Calculated properties

TlReO4(121) slab (Pbcn, #60); r2SCAN+rVV10; surface energy: 0.25 J/m²
Sc3MgN (Pm-3m), (210) surface; r2SCAN+rVV10; surface energy: 1.78 J/m²
La3CuO6 (P2/m), (11-1) surface; r2SCAN+U+rVV10 (remark: may be polar); surface energy: 1.24 J/m²
La3BiO3(010) slab (Pnnm, #58); DFT (r2SCAN); surface energy: 0.58 J/m²